Computed values

At the hybrid DFT (HSE06) level, Pt on Ga's site in wurtzite GaN in P63mc (charge +2, spin 1/2, about Cs symmetry, nucleus: Ga with 4 N at 1.92 to 2.01 Å, 3.21 Å from the atom with the most spin, mean of 4 alike) (remark: the isotropic part lacks core polarization) shows an isotropic ⁶⁹Ga hyperfine coupling a of -17.5 MHz and an axial ⁶⁹Ga hyperfine coupling b (A∥ = a + 2b) of -0.78 MHz. At the DD-PBE0 on HSE06 geometries level, the Li_Ga–Zr_Ga pair in β-Ga₂O₃ in C2/m (charge 0, spin 1/2, on the Ga site with 4 O at a mean 1.84 Å and the Ga site with 6 O at a mean 2.00 Å, about C1 symmetry, nucleus: Ga with 4 O at 1.83 to 1.86 Å, 3.28 Å from the atom with the most spin) (remark: the isotropic part lacks core polarization) shows an isotropic ⁶⁹Ga hyperfine coupling a of -15.6 MHz and an axial ⁶⁹Ga hyperfine coupling b (A∥ = a + 2b) of 0.52 MHz. At the PBEsol on HSE06 geometries level, the Si_As–V_Ga pair in zinc-blende AsGa in F-43m (charge -1, spin 1/2, about Cs symmetry, nucleus: Ga with 4 As at 2.45 to 2.48 Å, 6.04 Å from the atom with the most spin, mean of 2 alike) (remark: this charge is never the stable one; not a gapped ground state in this method; the isotropic part lacks core polarization) shows an isotropic ⁶⁹Ga hyperfine coupling a of 40.2 MHz and an axial ⁶⁹Ga hyperfine coupling b (A∥ = a + 2b) of 2.66 MHz. At the PBEsol on HSE06 geometries level, a Nb_Ga center in 3C-GaP (charge +1, spin 1/2, about D2d symmetry, nucleus: Ga with 4 P at 2.35 to 2.41 Å, 3.88 Å from the atom with the most spin, mean of 4 alike) (remark: the isotropic part lacks core polarization) shows an isotropic ⁶⁹Ga hyperfine coupling a of 3.74 MHz and an axial ⁶⁹Ga hyperfine coupling b (A∥ = a + 2b) of -0.68 MHz. At the r2SCAN on HSE06 geometries level, the Ga_Hf–N_O pair in ordered Hf₀.₅Zr₀.₅O₂ in Pc (polar orthorhombic phase, Hf and Zr in alternate (001) planes, charge +1, spin 1/2, on the O site with 2 Hf and 1 Zr at a mean 2.11 Å, about C1 symmetry, nucleus: Ga with 4 O at 1.86 to 2.15 Å and 1 N at 1.92 Å, part of the defect, 1.92 Å from the atom with the most spin) (remark: the isotropic part lacks core polarization; in a test radical the isotropic part was over 25% off the all-electron value) shows an isotropic ⁶⁹Ga hyperfine coupling a of -174 MHz and an axial ⁶⁹Ga hyperfine coupling b (A∥ = a + 2b) of 3.23 MHz.